Calculated properties

## Al [Fm3̄m, cubic], Hf randomly substituted for Al, concentration of 2.9 per 100 host sites
PBEsol results
typical Hf–Hf NN distance: 4.48 Å
typical separation of Hf from its nearest Al neighbour: 2.84 Å
typical Al–Al NN distance: 2.82 Å

## Ta [Im-3m], randomly placed Hf atoms on Ta sites, 12.0 per 100 lattice sites
PBEsol results
typical Hf–Hf NN distance: 3.10 Å
typical separation of Hf from its nearest Ta neighbour: 2.87 Å
typical Ta–Ta NN distance: 2.80 Å